Computed values

Formula & Space group & Functional & Remark & Static dielectric constant ε$_{0}$ \\
\hline
SnSi$_{2}$C$_{3}$ & Cmc2$_{1}$, No. 36 & DFT-PBEsol & - & 12.2 \\
scandium tantalate & I-4m2, No. 119 & DFT-PBEsol & - & 30.5 \\
CaBe$_{2}$As$_{2}$ & C2/m, No. 12 & DFT-PBE & doubtful & 16.2 \\
Sn3GeF8 & C2 & DFT-PBE & - & 17.4 \\